amorphous ternary oxide containing indium and gallium in a mole ratio of 2 to 1, In atom (bonded to 6 O at 2.10 to 2.30 Å), defect-free, quenched sample 6 by r2SCAN with semicore states (remark: such values missed their lab check, which had only other elements; a learned potential made the glass) => ¹¹⁵In NMR quadrupolar coupling parameter C_Q 193 MHz
amorphous ternary oxide containing indium and zinc in a mole ratio of 1 to 1, In atom (bonded to 5 O; 2.70 Å from the defect) at an O vacancy (charge +2; the missing O was bonded to 2 In and 2 Zn; nearest metals In at 2.2 Å, Zn at 2.3 Å, Zn at 2.5 Å, In at 2.7 Å and Zn at 2.9 Å) by LAK on r2SCAN geometries (remark: such values missed their lab check, which had only other elements; a learned potential made the glass; includes a lasting rearrangement of the glass) => ¹¹⁵In NMR quadrupolar coupling parameter C_Q -154 MHz